First-principles data

crystal & symmetry & theory & result \\
\hline
Ag2SrO2 & I41/amd & r2SCAN+rVV10 & D_calc 6.83 g/cm³; energy above the convex hull of competing phases 66 meV/atom; atomization energy per atom 4.10 eV/atom \\
hexagonal Pr3Mg3Cu2Ag & P-62m & DFT (PBE) & D_calc 5.57 g/cm³; density of states at the Fermi level 0.99 per eV per atom \\